First-principles data

Within r2SCAN, an electron trapped by its own lattice distortion in Zr2N2Se [P63/mmc] (remark: no self-trapped carrier was found) is found to have a trapping energy of 0.00 eV.
Within r2SCAN+rVV10, a self-trapped electron in Cd4TeSe3 [P-43m] (remark: no self-trapped carrier was found) is found to have a trapping energy of 0.00 eV.
Within r2SCAN+rVV10, an electron trapped by its own lattice distortion in InGeSe [R-3m] (remark: no self-trapped carrier was found) is found to have a trapping energy of 0.00 eV.
Within r2SCAN, a small hole polaron in silicon(IV) oxide [C2221] is found to have a trapping energy of 0.66 eV, an Et − Ev of 2.00 eV and a lattice distortion energy of 1.34 eV.